According to r2SCAN, Y3Ni8In (space group R3m) has a bulk modulus of 135 GPa.
According to r2SCAN+rVV10, Sr3Pt2Sb3 (space group Cmcm) has an occupation n_5d per Pt atom of 9.3, a mean energy of the filled platinum 5d states measured from the Fermi level of -3.16 eV, an occupation n_5s per Sb atom of 1.7, a mean energy of the filled antimony 5s states measured from the Fermi level of -9.63 eV, an occupation n_5p per Sb atom of 4.1 and a mean energy of the filled antimony 5p states measured from the Fermi level of -2.93 eV.
At the r2SCAN+rVV10 level, C11H16O3 (space group C2221) shows a bulk modulus of 14 GPa.
According to r2SCAN, LiPb2RhO6 (space group P21/c) has a formation enthalpy of -1.20 eV per atom.
According to HSE06, K3La2USe6 (space group C2/m) has a theoretical smallest direct gap of 1.40 eV.
According to r2SCAN+rVV10, Rb3Nd2DySe6 (space group C2/m) has a minimum dysprosium–selenium bond distance d_min of 2.89 angstrom, a minimum neodymium–selenium bond distance d_min of 2.97 angstrom and a minimum rubidium–selenium bond distance d_min of 3.40 angstrom.
At the r2SCAN level, AgMgIrCl6 (space group P-31c) shows an average Bader volume per Ag atom of 19.8 Å^3, an average Bader volume per Mg atom of 5.5 Å^3, an average Bader volume per Ir atom of 14.9 Å^3 and an average Bader volume per Cl atom of 26.7 Å^3.
At the r2SCAN level, Pt2Zn13 (space group P-1) shows a worst-axis resistivity scaling figure of merit ρ0 × λ of 17.4 ×10⁻¹⁶ Ω m².
At the r2SCAN level, Sc6Sb2Te3Se (space group C2/m) shows a 46 component of the elastic stiffness tensor in Voigt notation of -9.8 GPa.
At the r2SCAN level, La3Pt8Bi (space group R3m) shows an absorption cross section per unit volume of a small sphere in water from 400 to 700 nm of 11 μm²/μm³ and an absorption cross section per unit volume of a small sphere in water from 700 to 1350 nm of 5.2 μm²/μm³.
At the r2SCAN+SOC level, Na2MgZn2Se4 (space group C2/m) shows a valence-band spin-splitting energy of 0.00 meV, a coefficient α of the SOC-induced valence-band spin splitting of 0.00 eV Å, a conduction-electron spin splitting of 0.00 meV and a k-linear conduction-band spin-splitting coefficient of 0.00 eV Å.
At the r2SCAN+rVV10 level, Ba2Sb2S5 (space group Ima2) shows an occupied S 3p band center relative to the valence band maximum of -2.76 eV.
At the r2SCAN level, YCu2AlGe (space group I4mm) shows a reflectance at 450 nm of 43 %, a reflectance at 550 nm of 47 %, a reflectance at 633 nm of 49 % and a reflectance at 650 nm of 49 %.
At the r2SCAN level, CaNiPdAs2 (space group I-4m2) shows a colour parameter L* of 73, an a* of 1, a CIELAB yellow-blue coordinate b* of -1 and a colour coordinate C* (CIELAB) of 1.
At the r2SCAN level, W2C (space group Pnnm) shows a 44 component of the elastic stiffness tensor in Voigt notation of 176 GPa, a 55 component of the elastic stiffness tensor in Voigt notation of 178 GPa and a 66 component of the elastic stiffness tensor in Voigt notation of 228 GPa.
According to r2SCAN, NbPd5Al (space group P4/mmm) has an average Bader charge of Nb of 1.50 e, an average Bader charge of Pd of -0.70 e and an average Bader charge of Al of 1.98 e.
At the r2SCAN+rVV10 level, Zr4BBr6 (space group Pbam) shows a N(EF) of 0.30 per eV per atom.
At the r2SCAN+rVV10 level, AgSnSbTe3 (space group P21/m) shows an occupied Sb 5s band center relative to the valence band maximum of -8.97 eV, an occupation n_5p per Sb atom of 2.8, an occupation n_5s per Te atom of 1.8, an occupied Te 5s band center relative to the valence band maximum of -11.18 eV, an occupation n_5p per Te atom of 4.4 and an occupied Te 5p band center relative to the valence band maximum of -2.65 eV.
At the r2SCAN level, TaRhCu (space group Ama2) shows an ε″ (interband, 3 eV) of 24 and an ε″ (interband, 5 eV) of 13.
At the r2SCAN+rVV10 level, RbMnUS3 (space group Cmcm) shows a minimum manganese–sulfur bond distance d_min of 2.35 angstrom, a minimum uranium–sulfur bond distance d_min of 2.77 angstrom and a minimum rubidium–sulfur bond distance d_min of 3.33 angstrom.
According to r2SCAN, Rb3CuF5 (space group P4/mbm) has a formation enthalpy of -2.58 eV per atom.
According to r2SCAN+rVV10, Pb3SnTe4 (space group P4/mmm) has an electron effective mass m* of 0.20 mₑ.
According to r2SCAN+rVV10, C15H13HgNOS2 (space group Cc) has a Vzz(N) of -8.57 ×10²¹ V/m², an EFG asymmetry parameter η at the N site of 0.30, a magnitude of e²qQ/h at the N site of 4.24 MHz, a highest pure quadrupole resonance frequency of nitrogen of 3.50 MHz, a Vzz(O) of -16.3 ×10²¹ V/m² and an EFG asymmetry parameter η at the O site of 0.01.
At the r2SCAN level, ScCuAs2 (space group I4/mmm) shows a worst-axis resistivity scaling figure of merit ρ0 × λ of 139 ×10⁻¹⁶ Ω m².
At the r2SCAN level, Ba5V3O12Cl (space group P63/m) shows an occupation n_5p per Ba atom of 5.9, an occupied Ba 5p band center relative to the valence band maximum of -9.92 eV, an occupation n_3d per V atom of 3.0, an occupied V 3d band center relative to the valence band maximum of -2.52 eV, an occupation n_2p per O atom of 5.0 and an occupied O 2p band center relative to the valence band maximum of -1.48 eV.
According to r2SCAN shifted to the HSE06 gap, Ba3Gd2IrO9 (space group P-3m1) has a theoretical energy difference ΔE (absorption onset minus band gap) of 0.15 eV, an absorption threshold for vertical transitions at α = 10 μm⁻¹ of 2.70 eV, a direct contribution to the absorption coefficient at 589 nm of 8.1 per μm and a maximum theoretical PV efficiency for a 0.5-micrometer-thick absorber (direct absorption only) of 24.9 %.
According to r2SCAN, MnNiSi (space group Pnma) has a bulk modulus of 156 GPa.
According to HSE06, PrCdAsO (space group P4/nmm) (remark: 4f levels left out) has a theoretical band gap of 1.71 eV.
According to r2SCAN, ThNi (space group Pnma) has a magnetisation μ0M of 0.033 T and a spin polarization P at the Fermi energy of -9 %.
At the r2SCAN level, Ca3Pd2P4 (space group C2/m) shows a bulk modulus of 85 GPa.
At the r2SCAN level, Ba6Ag5Zn (space group Cmmm) shows a colour parameter L* of 65, an a* of -2, a CIELAB yellow-blue coordinate b* of -19 and a colour coordinate C* (CIELAB) of 19.
According to r2SCAN+rVV10, CrSeBr (space group Pmmn) has a b-axis hole mass mh,b of 0.079 mₑ, a hole eff. mass (a direction) of 3.2 mₑ and a c-axis hole mass mh,c of 4.8 mₑ.